{"compound": "ordered Cs0.5Rb0.5Br", "space_group": "P-3m1", "method": "DFT-r2SCAN", "minimum optical phonon frequency ω_min at the Γ point (imaginary modes negative) [cm⁻¹]": 48.22}
{"compound": "PbNi3SnS2", "space_group": "R-3m", "method": "SevenNet-l3i5 (machine-learned potential)", "minimum optical phonon frequency ω_min at the Γ point (imaginary modes negative) [cm⁻¹]": 55.92}
{"compound": "SnTi2S6", "space_group": "P-3m1", "method": "PBE+D3(BJ)", "minimum optical phonon frequency ω_min at the Γ point (imaginary modes negative) [cm⁻¹]": 27.64}
{"compound": "antifluorite Li2S", "space_group": "Fm-3m", "system": "-1% biaxial strain in the (001) plane", "method": "DFT-PBEsol", "minimum optical phonon frequency ω_min at the Γ point (imaginary modes negative) [cm⁻¹]": 343.6, "one-third of the trace of the high-frequency dielectric tensor": 3.977, "polarization-averaged long-wavelength refractive index": 1.994, "birefringence Δn (ne − no)": 0.003}
{"compound": "cubic strontium titanium trioxide", "space_group": "Pm-3m", "method": "DFT (LDA)", "remark": "doubtful", "minimum optical phonon frequency ω_min at the Γ point (imaginary modes negative) [cm⁻¹]": 61.36}
{"compound": "KMgAs", "space_group": "P4/nmm", "method": "DFT-PBE", "minimum optical phonon frequency ω_min at the Γ point (imaginary modes negative) [cm⁻¹]": 97.61}
{"compound": "WCoNi2", "space_group": "F-43m", "method": "SevenNet-l3i5 (machine-learned potential)", "minimum optical phonon frequency ω_min at the Γ point (imaginary modes negative) [cm⁻¹]": 129.8}
{"compound": "Pb4PtO6", "space_group": "R-3c", "method": "DFT-PBEsol", "minimum optical phonon frequency ω_min at the Γ point (imaginary modes negative) [cm⁻¹]": -44.48}
{"compound": "Ge2SnTiO6", "space_group": "R3m", "method": "DFT-PBE", "minimum optical phonon frequency ω_min at the Γ point (imaginary modes negative) [cm⁻¹]": 65.06, "one-third of the trace of the high-frequency dielectric tensor": 5.793, "polarization-averaged long-wavelength refractive index": 2.407}
{"compound": "Li7TaS6", "space_group": "R3", "method": "MACE-MPA-0 (machine-learned potential)", "minimum optical phonon frequency ω_min at the Γ point (imaginary modes negative) [cm⁻¹]": 93.82}
{"compound": "Zn6TeSe5", "space_group": "R32", "method": "MACE-MPA-0 (machine-learned potential)", "minimum optical phonon frequency ω_min at the Γ point (imaginary modes negative) [cm⁻¹]": -26.84}
{"compound": "In6GaAlN8", "space_group": "Pm", "method": "PET-OMAD-S (machine-learned potential)", "minimum optical phonon frequency ω_min at the Γ point (imaginary modes negative) [cm⁻¹]": 62.63}
{"compound": "KBa4P3O", "space_group": "I4/mcm", "method": "DFT-PBE", "minimum optical phonon frequency ω_min at the Γ point (imaginary modes negative) [cm⁻¹]": 53.73}
{"compound": "Ga4Te3S", "space_group": "P3m1", "method": "PBE+D3", "minimum optical phonon frequency ω_min at the Γ point (imaginary modes negative) [cm⁻¹]": 17.22}
{"compound": "ordered Hg0.5Zn0.5S", "space_group": "P3m1", "system": "-3% [11-20] uniaxial strain", "method": "DFT-PBEsol", "minimum optical phonon frequency ω_min at the Γ point (imaginary modes negative) [cm⁻¹]": 36.02}
{"compound": "ordered Ge0.75Sn0.25", "space_group": "P-3m1", "system": "(0001) plane strained biaxially by -1.6%", "method": "DFT-PBEsol", "minimum optical phonon frequency ω_min at the Γ point (imaginary modes negative) [cm⁻¹]": 33.62}